DFT results

MgF2 in Fd-3m | DFT (PBEsol) | density 1.288 g/cm³ | mean distance to the nearest neighbour 1.868 Å | lattice constant a 8.629 Å | mean distance from the F site to its 2 nearest neighbours 1.868 Å; vs measured: MgF2 (P42/mnm): density = 3.2 g/cm³
BiPbPtO6 in No. 149 | r2SCAN meta-GGA | density 9.354 g/cm³ | mean distance to the nearest neighbour 2.052 Å | lattice constant a 5.447 Å | lattice constant c 4.887 Å | mean distance from the Bi site to its 6 nearest neighbours 2.139 Å